Calculated properties

Formula & Symmetry & Case & Functional & Remark & Result \\
\hline
diamond cubic silicon & - & (Sb$_\text{Si}$–Si$_\text{i}$) defect complex, charge 0, spin 1/2, about Cs symmetry, nucleus: Si with 4 Si at 2.32 to 2.37 Å, 5.08 Å from the atom with the most spin, mean of 2 alike & PBEsol on HSE06 geometries & - & spin density integrated over the atom's Voronoi cell 0.026 electrons \\
isolated neutral Al–Ge atom pair & - & b = 0 trajectory on the lowest electronic state found, as a function of relative translational energy & scalar-relativistic Hartree-Fock & not checked against measurements & distance of closest approach at 1 eV 1.907 Å; distance of closest approach at 3 eV 1.776 Å; distance of closest approach at 10 eV 1.514 Å; distance of closest approach at 30 eV 1.218 Å; distance of closest approach at 100 eV 0.909 Å; distance of closest approach at 300 eV 0.690 Å \\
amorphous In-Zn-O with In:Zn = 1:1 & - & In atom (bonded to 5 O at 1.99 to 2.23 Å), non-defective cell, melt-quench realization 1 & LAK on r2SCAN geometries & such values missed their lab check, which had only other elements; a learned potential made the glass & ¹¹⁵In C_Q -257 MHz \\
OH-terminated amorphous SiO$_{2}$ (4.1 OH nm⁻²) & - & (ethylcyclopentadienyl)(pyrrolyl)ruthenium adsorbed on a full inhibitor layer of acetic acid (bound by AcOH + OH* → C2H3O2* + H2O; 3.4 per nm²), 1.45 nm² supercell & optB88-vdW//r2SCAN+rVV10 & not checked against measurements; one patch of a glass that a learned potential made; the slab has a lower form & non-dissociative adsorption energy (negative if bound) -0.97 eV \\
iridium (Ir) & Fm$\bar{3}$m & sodium diffusion by exchange with a vacancy, replacing iridium, with an iridium-site vacancy as its partner & DFT-r2SCAN & - & Bader charge on Na at the saddle point 0.77 e; transition-state sodium magnetic moment 0.0 Bohr magnetons; saddle-point relaxation volume 0.2 Å3; minimum Na-Ir distance at the transition state 2.67 Å \\
XeF$_{2}$ on β-Ga$_{2}$O$_{3}$(010) with a fluorinated surface of 2.9 terminal and 8.7 bridging F per nm² & - & not dissociated, surface concentration 0.73E14 cm-2 & RPBE-D3//r2SCAN+rVV10 & not checked against measurements; the surface is metastable, as it has a lower form & E$_{ads}$ (negative for stable adsorption) -0.76 eV \\
hydroxylated ($\bar{1}$11) surface of monoclinic HfO$_{2}$ with 2.3 terminal and 2.3 bridging OH groups per nm² & - & W atom (bonded to 6 F, and to 2 O of the surface) of intact adsorbed WF6, coverage = 0.76/nm2 & r2SCAN ΔSCF on r2SCAN+rVV10 geometries & its lab check passed, but had no case like this; its calibration, in a metal, may not carry over; less sure, as electrons probably drifted into a level that the hole pulls down; functionals disagree widely; less sure for a transition metal in a compound & W 4f7/2 XPS binding energy referred to the vacuum level of the surface before adsorption and calibrated to a single measured peak 42.40 eV \\
unsupported 6-cation-layer ZrO$_{2}$ (001) slab cleaved from the tetragonal P42/nmc phase & - & top and bottom surfaces each with 1 HF added per 26 Å², Miller indices of the 3.6 × 3.6 × 5.2 Å cell & HSE06 on r2SCAN+rVV10 geometries & not checked against measurements; the film left that phase as it relaxed, and what it became depends on the search; sensitive to the arrangement of H & absolute difference in E$_{vac}$ between the top and bottom surfaces 0.00 eV \\
amorphous Si3N4 with 4.3 NH2 and 4.3 NH per nm² & - & reaction Mo(MeCp)(CO)2(NO) → Mo(MeCp)(CO)(NO)* + CO (Mo(MeCp)(CO)2(NO) = dicarbonyl(methylcyclopentadienyl)(nitrosyl)molybdenum) at a full inhibitor layer of acetic acid (bound by AcOH + NH2* → C2H3O2* + NH3; 4.3 per nm²), less one molecule per cell,, 1.16 nm² cell, gas at 10 Pa & transition-state theory on rev-vdW-DF2//r2SCAN+rVV10 & not checked against measurements; its edge-sharing tetrahedra may be unusually reactive; one patch of a glass that a learned potential made; the slab has a lower form; with estimated vibrations & log10 of the rate constant from the adsorbed state in s⁻¹ at 250 °C -5.9 \\
pristine NiAl(110) & - & Zn atom (bonded to 2 C, and to 2 Al of the surface) of intact adsorbed ZnMe2, coverage = 1.08/nm2 & RPBE ΔSCF on r2SCAN+rVV10 geometries & its lab check passed, but had no case like this; its calibration, in a metal, may not carry over; at best metastable, as a reacted form is lower & Zn 2p3/2 core-level binding energy (CLBE, Fermi-level reference, aligned to one measured peak) 1021.22 eV \\
InGaZnO$_{4}$ (amorphous) & - & Ga atom (bonded to 4 O; 3.84 Å from the defect) at an O vacancy (charge +2; the missing O was bonded to 2 Ga and 1 Zn; nearest metals Zn at 1.9 Å, Ga at 2.1 Å, Ga at 2.7 Å, In at 3.6 Å and Ga at 3.8 Å) & DFT-r2SCAN & such values missed their lab check; a learned potential made the glass; includes a lasting rearrangement of the glass & ⁷¹Ga quadrupolar coupling constant C_Q 12.9 MHz; asymmetry η$_{Q}$ of the quadrupole coupling tensor 0.18 \\
decomposition of adsorbed CNH to adsorbed NH and adsorbed atomic carbon on Hf/N-terminated HfN(100) & - & - & optB88-vdW//rev-vdW-DF2 & the same calculation in rev-vdW-DF2 missed its lab check; the program warned about an electronic state; the barrier may be too low, as DFT didn't follow the whole path & barrier height from the adsorbed reactant to the transition state 1.32 eV \\
gas-phase dissociation InCl3(py)⁺ → InCl2(py)⁺ + Cl & - & py: pyridine & ωB97M-V//ωB97X-D3(BJ) & not checked against measurements & dissociation energy at 0 K 0.79 eV \\
reaction Ni(CH3N(CH3)CH2C(CH3)O)(dmap)* → Ni(dmap)* + CH3N(CH3)CH2C(CH3)O* on Ni/Si-terminated NiSi(111) & - & dmap: 1-dimethylamino-2-propoxide & r2SCAN+rVV10//rev-vdW-DF2 & this method puts whole depositions too far uphill & reaction energy relative to isolated adsorbed species, without coadsorbate interactions -2.09 eV \\
isolated neutral Br–Au atom pair & - & lowest state found, E(AB) − E(A) − E(B) & scalar-relativistic CCSD(T) & not checked against measurements; less sure, as one determinant describes the pair poorly & interaction energy ΔE$_{int}$ at 0.6 Å 1732.2 eV; interaction energy ΔE$_{int}$ at 0.7 Å 995.3 eV \\
a free-standing (110) film of 10 cation layers cut from zinc blende (F-43m) GaN & - & indexed on a 4.5 × 4.5 × 4.5 Å cell, bare & r2SCAN+rVV10 & not checked against measurements & average bond length of 3-fold coordinated surface N 1.88 Å; average q$_{Bader}$ of surface N bound to 3 cations -1.52 e \\
reaction AlCpCl* → AlCl* + (Cp)* on Al/Rh-terminated RhAl(110) & - & - & r2SCAN+rVV10//rev-vdW-DF2 & the same calculation in rev-vdW-DF2 missed its lab check & barrier height from the adsorbed reactant to the transition state 0.36 eV \\
N_O in amorphous In-Ga-Zn-O (In:Ga:Zn = 4:2:3) & - & site-averaged value & DD-PBE0 & a learned potential made the glass; not checked against measurements, and a related check on crystals missed & (+1/-1) thermodynamic transition level below the conduction band edge 1.12 eV; (+1/-1) thermodynamic transition level above the valence band edge 1.94 eV \\
gas-phase dissociative electron attachment e⁻ + 2-C4F6 → CF3CCCF2 + F⁻ & - & parent molecule: hexafluoro-2-butyne & PBE0-D3(BJ)//ωB97X-D3(BJ) & not checked against measurements & minimum energy thermochemically required for the reaction at 0 K 1.43 eV \\
interstitial O in a TiN(001)/m-ZrO$_{2}$(010)/TiN(001) stack with an excess of 5.5 O per nm² & - & distance to the outermost electrode plane 2.5 Å, interface 1, sheet density 9.2×10¹³ cm⁻² & DFT-r2SCAN & one site in one model & ΔN$_{Bader}$ of the electrode due to the defect (positive for electrons gained) -0.90; d(O–Ti), shortest bond of the O atom 1.75 Å; Q$_{Bader}$(O) -1.12 e \\
OH-terminated amorphous Al$_{2}$O$_{3}$ (7.2 OH nm⁻²) & - & reaction O-H* + acetone → O-(acetone·H)*, lateral cell area 1.11 nm², under 10 Pa of gas & transition-state theory on HSE06-D3(BJ)//r2SCAN+rVV10 & r2SCAN+rVV10 missed its lab check on sticking probabilities; includes a surface proton's move; one patch of a glass that a learned potential made; the slab has a lower form; with estimated vibrations & log10 of the rate constant from the adsorbed state in s⁻¹ at 250 °C 0.6 \\
amorphous phase of Y$_{2}$Si$_{2}$O$_{7}$ & - & reaction Y-O + HF → Y-F + H-O of one molecule with one Y-O bond, one typical site: 2.22 Å bond, attacked Y with 7 O neighbors, leaving O with 1 Si and 2 Y neighbors, angles to the bond 100° and 131° & r2SCAN+rVV10 & this method missed its lab check on reaction energies; a learned potential made the glass; other bonds change too; the search is unsure in glasses with a metal; the molecule falls apart with no barrier; the attacked bond doesn't fully break & product-state energy with the free molecule plus empty glass as the zero of energy (negative = more stable) -0.63 eV \\
polar orthorhombic (Pca21) HfO2 with Be on 9.38% of the cation sites and compensating vacancies on 4.69% of the O sites & - & stress-free, one quasi-random Hf29Be3O61 cell, single domain, axis 1 the long one and 3 along the polarization as counted from fluorite & DFT-HSE06 & not checked against measurements; the polar phase is strongly distorted; a more distorted form of the stress-free polar phase is lower & C$_{11}$ 306 GPa; C$_{22}$ 369 GPa; C$_{33}$ 365 GPa; C$_{23}$ 111 GPa; C$_{13}$ 93 GPa; C$_{12}$ 108 GPa \\
H interstitial in an amorphous In-Zn mixed oxide (In:Zn = 1:5 by moles of metal) & - & site-averaged value & r2SCAN + transition-state theory & a learned potential made the glass; not checked against measurements & log10 proton hopping rate [s⁻¹], lowest-E$_{a}$ jump to a neighboring O, charge +1, 100 °C 5.6; log10 proton hopping rate [s⁻¹], lowest-E$_{a}$ jump to a neighboring O, charge +1, 250 °C 7.8; log10 proton hopping rate [s⁻¹], lowest-E$_{a}$ jump to a neighboring O, charge +1, 400 °C 9.0 \\
SiBr$_{2}$Cl–MoSi$_{2}$(110) adsorption system (tetragonal substrate, molybdenum/silicon surface termination) & - & - & optB88-vdW//rev-vdW-DF2 & the same calculation in rev-vdW-DF2 missed its lab check & reaction energy of formation from gaseous HCl, SiH$_{4}$, HBr and H$_{2}$ -4.49 eV \\
the gas-phase dissociative ionization e⁻ + TaCl4(OSiMe3) → TaCl4⁺ + OSiMe3 + 2 e⁻ & - & - & B2GP-PLYP-D3(BJ)//ωB97X-D3(BJ) & not checked against measurements & minimum energy thermochemically required for the reaction at 0 K 12.21 eV \\
O-covered Mo(110) (0.50 ML, threefold sites, 2×1) & - & surface O atom (bonded to 3 Mo, and to Si of the adsorbate; 0.3 Å above the adsorbate-free surface's top heavy atom) beside reacted SiHMe3 (split into C3H9Si (on O) and H (on Mo)), coverage = 0.89/nm2 & r2SCAN ΔSCF on r2SCAN+rVV10 geometries & its lab check passed, but had no case like this; other products may be lower & O 1s core-level binding energy (CLBE, Fermi-level reference, aligned to one measured peak) 531.38 eV \\
oxygen vacancy near the a-HfO$_{2}$/a-InGaZnO$_{4}$ interface & - & 5.7 Å into the amorphous HfO2 from interface 1, total charge +2, reaction: H in the O vacancy + H on a nearby anion → the vacancy + H2 & HISS + transition-state theory with a kT/h prefactor & one path at one site in one model; the reactants have a lower arrangement; not checked against measurements & lg(k$_{f}$/s⁻¹), ZPE-corrected, at 125 °C 6.8; lg(k$_{f}$/s⁻¹), ZPE-corrected, at 400 °C 9.5 \\
pristine InP(110) & - & O atom (bonded to H and C, and to In of the surface) of intact adsorbed EtOH, coverage = 0.68/nm2 & HSE06 ΔSCF on r2SCAN+rVV10 geometries & its lab check passed, but had no case like this & O 1s XPS binding energy referred to the vacuum level of the surface before adsorption and calibrated to a single measured peak 538.04 eV \\
one Au atom on free-standing graphene bearing a double vacancy with 4 rim substitutions alternating between N and O & - & - & RPBE on r2SCAN+rVV10 geometries & the same calculation in r2SCAN+rVV10 missed its lab check & adsorption energy at the most stable site, relative to the isolated atom (positive = bound) 0.21 eV; penetration transition-state energy vs. free atom 1.31 eV; energy of the most strongly bound site measured from the adatom state on the pristine sheet -0.42 eV; energy difference between the penetration transition state and an adatom on the pristine sheet, positive if the transition state is higher 1.10 eV \\
WOCl$_{4}$* + SiI$_{3}$* → WOCl$_{3}$* + SiClI$_{3}$* on tetragonal WSi$_{2}$(112) (Si termination) & - & - & harmonic transition-state theory on RPBE//rev-vdW-DF2 & close to its periodic image, so may depend on the cell's size; the barrier may be far too high, as the path may not begin at the reactant's lowest pose; only an estimate, as no saddle converged; further bonds break past the saddle & base-10 logarithm of the per-site forward rate constant in s⁻¹ at 200 °C and unit coverages 1.9; base-10 logarithm of the per-site forward rate constant in s⁻¹ at 300 °C and unit coverages 3.8; base-10 logarithm of the per-site forward rate constant in s⁻¹ at 400 °C and unit coverages 5.2 \\
diamond (carbon) & - & Ce$_\text{C}$ defect, 1E20 defects/cc, defect charge +2, free-carrier scattering off & PBEsol (partly with r2SCAN force constants) + T-matrix and Boltzmann transport & the same calculation in r2SCAN missed its lab check on dopants that give free carriers; from a small supercell, whose images affect the defect strongly & average rate of phonon scattering by defects at 4 THz 37 ns⁻¹; average rate of phonon scattering by defects at 6 THz 190 ns⁻¹; average rate of phonon scattering by defects at 8 THz 240 ns⁻¹; average rate of phonon scattering by defects at 12 THz 75 ns⁻¹; average rate of phonon scattering by defects at 16 THz 160 ns⁻¹; average rate of phonon scattering by defects at 24 THz 170 ns⁻¹ \\